We ran DFT (r2SCAN) on Ca2Rh2B [C2/c, monoclinic] and found that its mean Bader charge (Ca) is 1.28 e, its mean Bader charge (Rh) is -1.25 e and its mean Bader charge (B) is -0.06 e.
When Hf2Mn [C2/m] is calculated with DFT (r2SCAN), the states at the Fermi level per eV per atom of its element (Hf 5d) is 0.71 and the states at the Fermi level per eV per atom of its element (Mn 3d) is 0.39.
When C6H13Cl2CoN5O4 [P-1] is calculated with r²SCAN+rVV10, the magnetic moment is 0.00 μB/atom.
We ran r²SCAN+rVV10 on AcSBr [P21/c, monoclinic] and found that its energy above hull is 4 meV/atom, its cohesive energy is 5.29 eV/atom, its density is 5.83 g/cm³ and its formation energy with spin-orbit coupling is -2.479 eV/atom.
When TlCdClF2 [P4mm, tetragonal] is calculated with r²SCAN+rVV10 shifted to the HSE06 gap, the refractive index at long wavelengths is 1.85, the electronic permittivity is 3.43, the refractive index at 589 nm is 1.89, the birefringence at long wavelengths is 0.019, the birefringence at 589 nm is 0.024 and the Abbe number is 28.
We ran DFT (r2SCAN) on GdFeON [Pca21, orthorhombic] and found that its electrons per atom (filled shells, Gd 5d) is 1.3, its band centre from the valence band top (filled shells, Gd 5d) is -3.97 eV, its electrons per atom (filled shells, Gd 4f) is 7.1, its band centre from the valence band top (filled shells, Gd 4f) is -4.07 eV, its electrons per atom (filled shells, Fe 3d) is 6.3 and its band centre from the valence band top (filled shells, Fe 3d) is -2.76 eV.
We ran r²SCAN+rVV10 on TiTeSe4 [C2/m] and found that its elastic constant (C11) is 32.1 GPa, its elastic constant (C12) is 10.0 GPa, its elastic constant (C13) is 14.8 GPa, its elastic constant (C22) is 105 GPa, its elastic constant (C23) is 25.4 GPa and its elastic constant (C33) is 111 GPa.
We ran DFT (r2SCAN) on Na2Cd3O4 [C2/m, monoclinic] and found that its nearest neighbours (Cd–O) is 2.24 Å and its nearest neighbours (Na–O) is 2.26 Å.